DFT results

Crystal & Space group & System & Method & Remark & Result \\
\hline
AgEuP & P6$_{3}$/mmc, #194 & neutral N$_\text{i}$ defect, supercell of 24 atoms & r2SCAN meta-GGA & - & spin polarization near E$_{F}$ 98.71 %; total spin moment m$_{s}$ of the cell 55 Bohr magnetons; maximum atom-resolved spin moment 6.868 Bohr magnetons \\
(0001) Ni$_{3}$PtCo$_{2}$ surface & R$\bar{3}$m, #166 & slab thickness = 12.4 Å & HSE06 hybrid DFT & doubtful: the cells may be in different spin or electronic states, so their differences needn't come from the stated change & spin polarization near E$_{F}$ -21.48 %; maximum atom-resolved spin moment 2.216 Bohr magnetons \\
MnB4 & - & (010) film, about 11 Å thick, with C for the outermost B & r2SCAN meta-GGA & - & spin polarization near E$_{F}$ -0.24 %; maximum atom-resolved spin moment 1.744 Bohr magnetons \\
(100) CoIr$_{2}$Ru surface & I4/mmm, #139 & slab thickness = 5.6 Å & DFT (PBEsol) & doubtful: the cells may be in different spin or electronic states, so their differences needn't come from the stated change & spin polarization near E$_{F}$ -3.88 %; maximum atom-resolved spin moment 1.209 Bohr magnetons \\
CoAl3 & Cmcm & neutral Al vacancy (12-fold site), 24-atom cell & r2SCAN meta-GGA & - & spin polarization near E$_{F}$ -7.89 %; total spin moment m$_{s}$ of the cell 2.227 Bohr magnetons; maximum atom-resolved spin moment 0.512 Bohr magnetons \\
cubic FeSrO$_{3}$ & - & P$_\text{O}$ defect, 1 out of 24 & DFT (PBEsol) & doubtful & spin polarization near E$_{F}$ -45.02 % \\
Ga$_{4}$ZnMn$_{5}$ & P4/mmm, #123 & - & DFT (PBEsol) & - & spin polarization near E$_{F}$ -32.29 %; Hill shear modulus 77.85 GPa; Young's modulus (Voigt–Reuss–Hill average) 198.2 GPa; C11 286.7 GPa; C12 59.88 GPa; C13 113.1 GPa \\
Ti3SnN & Cmcm & Fe substituting for Ti (15-fold site), 1 in 18 & HSE06 hybrid DFT & - & spin polarization near E$_{F}$ -5.59 %; total spin moment m$_{s}$ of the cell 3.32 Bohr magnetons; maximum atom-resolved spin moment 3.185 Bohr magnetons \\
(10$\bar{1}$0) SnFe$_{5}$ surface & P$\bar{3}$m1, #164 & slab thickness = 3.5 Å & r2SCAN meta-GGA & doubtful & spin polarization near E$_{F}$ -46.01 % \\
Hf4ZrCo5 & P4/mmm & - & r2SCAN meta-GGA & - & spin polarization near E$_{F}$ 68.80 % \\
ZnPtHf & P$\bar{6}$2m, #189 & vanadium dopant on a Hf site, 16.7% V doping & r2SCAN meta-GGA & - & spin polarization near E$_{F}$ -4.20 % \\
spinel MnYb$_{2}$Se$_{4}$ & - & neutral Mn$_\text{Yb}$ defect, supercell of 28 atoms & DFT (PBEsol) & - & spin polarization near E$_{F}$ 60.90 %; maximum atom-resolved spin moment 3.841 Bohr magnetons \\
(100) CuHoAs$_{2}$ surface & P4/nmm, #129 & slab thickness = 3.9 Å & DFT (PBEsol) & - & spin polarization near E$_{F}$ -60.17 %; maximum atom-resolved spin moment 3.527 Bohr magnetons \\
AuCo$_{2}$Zr$_{3}$ & P4/mmm, #123 & - & TM & - & spin polarization near E$_{F}$ 28.76 %; maximum atom-resolved spin moment 1.244 Bohr magnetons \\
(110) GdMg$_{3}$ surface & Fm$\bar{3}$m, #225 & slab thickness = 7.7 Å & r2SCAN meta-GGA & not the ground state & spin polarization near E$_{F}$ -0.54 %; maximum atom-resolved spin moment 7.527 Bohr magnetons \\
SnNiMn & F$\bar{4}$3m, #216 & Al$_\text{Ni}$ defect, 1 out of 8 & HSE06 hybrid DFT & - & spin polarization near E$_{F}$ -13.11 %; total spin moment m$_{s}$ of the cell 32 Bohr magnetons; maximum atom-resolved spin moment 4.149 Bohr magnetons \\